Relaxed structures from a DFT study of the gas-phase addition OsO4 + CH3OH → OsO3(CH3O)(OH)

They can include metastable forms and fragments. Learned potentials proposed many of the starting structures.

A free molecule (1 C, 4 H, 5 O and 1 Os atoms, singlet), relaxed in ωB97X-D3(BJ):
11
pbc="F F F"
Os -0.531 0.996 -0.558
C 0.241 -1.549 0.591
H 0.053 -2.048 -0.377
H -0.693 -1.568 1.182
H 1.03 -2.09 1.135
O 0.678 -0.219 0.39
O 1.023 2.017 -0.136
H 1.625 1.415 0.335
O -0.634 -0.075 -1.852
O -1.029 2.459 -1.246
O -1.764 0.663 0.537
